DFT results

DFT-HSE06 run on Sb4GaNAs4 in I-4 finished: E_form = 0.26 eV per atom
BLYP run on PBiO5 in C2/c (remark: doubtful: it includes the strain energy of another functional's geometry) finished: E_form = -1.39 eV per atom
PET-MAD-S 1.6 (machine-learned potential) run on LiPbSeI in R3m finished: E_form = -1.06 eV per atom
AM05 run on Pt3PdSi2 in C222 finished: E_form = -0.75 eV per atom
DFT-HSE06 run on YAgCuIn in F-43m (remark: doubtful: it includes the strain energy of another functional's geometry) finished: E_form = -0.41 eV per atom
WC run on Cu2CdVS2Se2 in Fmm2 (remark: doubtful: it includes the strain energy of another functional's geometry) finished: E_form = -0.42 eV per atom
r²SCAN+D3(BJ) run on ordered Ga1.5Al1.5PBi2 in P3m1 (remark: doubtful: it includes the strain energy of another functional's geometry) finished: E_form = -0.06 eV per atom
DFT-r2SCAN run on Fe2RuCd3 in P4/mmm finished: E_form = 0.41 eV per atom
PBEsol+SOC run on spinel hafnium(IV) nitride (remark: doubtful: it includes the strain energy of another functional's geometry) finished: E_form = -1.77 eV per atom
DFT-r2SCAN run on HfVAl in P4/nmm finished: E_form = -0.23 eV per atom
r²SCAN+D3(BJ) run on MgHgZnTe3 in Cm finished: E_form = -0.56 eV per atom
DFT-PBEsol run on DyYTi4Co4 in Cmmm finished: E_form = -0.30 eV per atom
DFT-HSE06 run on W3MoRu2 in Cmmm finished: E_form = 0.18 eV per atom
DFT-PBEsol run on VH4O2Cl2 in C2/m (remark: not the ground state) finished: E_form = -1.13 eV per atom
PET-OMat-S (machine-learned potential) run on BaAu5 in P6/mmm finished: E_form = -0.46 eV per atom
mBEEF run on Ta3Mo5 in P4/mmm finished: E_form = -0.19 eV per atom
rVV10 run on CuZn2Al in I-4m2 finished: E_form = -0.02 eV per atom
r²SCAN+rVV10 run on CaLa2TiO6 in R-3 finished: E_form = -3.62 eV per atom
OFR2 run on Al5Si in Cmmm finished: E_form = 0.09 eV per atom
r²SCAN+D3(BJ) run on Cu2CaCl4 in P-42m finished: E_form = -1.40 eV per atom
revTPSS run on ordered Mg0.25Cd0.75Te in R3m (remark: doubtful: it includes the strain energy of another functional's geometry) finished: E_form = -0.49 eV per atom
DFT-r2SCAN run on RuW2AlN4 in P3m1 finished: E_form = -0.33 eV per atom
WC run on Hf4CuGaC2 in P-6m2 (remark: doubtful: it includes the strain energy of another functional's geometry) finished: E_form = -0.66 eV per atom
SevenNet-0 (machine-learned potential) run on Ag3AsSe4 in P-43m finished: E_form = -0.09 eV per atom